DFT results

## Ti-Mn-Pd compound Ti3MnPd4 [P4/mmm, No. 123], (110)-oriented surface, thickness t = 10.9 Å
DFT-r2SCAN results
remark: doubtful
E_surf: 1.64 J/m2

## TaW2B4 (tantalum tungsten boride) [Immm, No. 71]
TM results
remark: doubtful: it includes the strain energy of another functional's geometry
ΔE_f: -0.57 eV/atom